DFT results

intermediate 2 of the SiH2(GeH3)-GeH3 + OH⁻ reaction in water (Si–Ge scission, cluster model of SiGe), 1 further explicit water, etchant at 1 mol/L, associative path; at this point: with the bond broken and a new group on the center; B3LYP-D4/C-PCM; Si(central)–Ge(leaving) bond length 4.098 Å; interatomic distance between Si and O in the new bond 1.657 Å; angle θ between the newly formed bond and the bond to the leaving group (LG) 89 degrees
second transition state in the aqueous cleavage of the Si-Ge bond of Si(OH)2-Ge on an edge of a ten-atom cage cut from silicon and capped with H, as on a (100) face, with Si elsewhere (a cluster model of SiGe) by water, 3 further explicit waters, in pure water, associative path; at this point: Si-Ge breaks and H transfer; B3LYP-D4/C-PCM; Si(central)–Ge(leaving) bond length 3.443 Å; imaginary-mode frequency νi (magnitude) 330 1/cm
SiF3-Ge(GeH3)3 cluster model of SiGe at the third transition state of silicon–germanium bond scission by OH⁻ in water, 3 further explicit waters, etchant at 1 mol/L, associative path; at this point: Si-O forms; B3LYP-D4/C-PCM; Si(central)–Ge(leaving) bond length 4.409 Å; imaginary-mode frequency νi (magnitude) 30 1/cm; interatomic distance r(Si-O) for the developing bond 2.950 Å; attack angle relative to the bond to the leaving group 88 degrees
second saddle point on the aqueous HO2⁻ oxidation pathway of the Si-Ge bond of Si(GeH3)(OH)F-GeH3, a cluster model of SiGe, 3 further explicit waters, etchant at 1 mol/L, multistep oxidation; at this point: Si-Ge breaks; B3LYP-D4/C-PCM; Si(central)–Ge(leaving) bond length 3.343 Å; imaginary-mode frequency νi (magnitude) 47 1/cm
TS1 of SiH3-GeH3 + H2O (Si–Ge scission, H3PO4-assisted, aqueous, SiGe cluster model), 3 further explicit waters, etchant at 1 mol/L, direct path with no adduct; at this point: Si-O forms, Si-Ge breaks and H transfer; B3LYP-D4/C-PCM; Si(central)–Ge(leaving) bond length 2.923 Å; imaginary-mode frequency νi (magnitude) 123 1/cm; interatomic distance r(Si-O) for the developing bond 1.760 Å; attack angle relative to the bond to the leaving group 173 degrees
intermediate in the aqueous oxidation of the Si-Ge bond of Si(OH)-Ge at a corner of a ten-atom cage cut from silicon and capped with H, as on a (111) face, with Si elsewhere (a cluster model of SiGe) by peracetic acid, 3 further explicit waters, etchant at 1 mol/L, multistep oxidation; at this point: adduct; B3LYP-D4/C-PCM; Si(central)–Ge(leaving) bond length 2.570 Å
second transition state for Si–Ge bond cleavage in SiF3-Ge(GeH3)3 (SiGe cluster model) by HF in aqueous solution, 3 further explicit waters, etchant at 1 mol/L, associative path; at this point: Si-Ge breaks; B3LYP-D4/C-PCM; Si(central)–Ge(leaving) bond length 3.251 Å; imaginary-mode frequency νi (magnitude) 67 1/cm
third transition state in the aqueous cleavage of the Si-Ge bond of SiH2(GeH3)-GeH3 (a cluster model of SiGe) by water, 6 further explicit waters, in pure water, associative path; at this point: 2 H transfers; B3LYP-D4/C-PCM; Si(central)–Ge(leaving) bond length 4.247 Å; imaginary-mode frequency νi (magnitude) 1106 1/cm
SiF3-Ge(SiH3)3 cluster model of SiGe at the third transition state of silicon–germanium bond scission by HF2⁻ in water, 3 further explicit waters, etchant at 1 mol/L, associative path; at this point: Si-Ge breaks; B3LYP-D4/C-PCM; Si(central)–Ge(leaving) bond length 3.399 Å; imaginary-mode frequency νi (magnitude) 74 1/cm
first TS of aqueous H2O2-mediated Si-Ge bond oxidation in the SiGe model cluster Si(GeH3)(OH)2-GeH3, 6 further explicit waters, etchant at 1 mol/L, multistep oxidation; at this point: Si-O forms and H transfer; B3LYP-D4/C-PCM; Si(central)–Ge(leaving) bond length 2.407 Å; imaginary-mode frequency νi (magnitude) 479 1/cm; interatomic distance r(Si-O) for the developing bond 1.994 Å; attack angle relative to the bond to the leaving group 87 degrees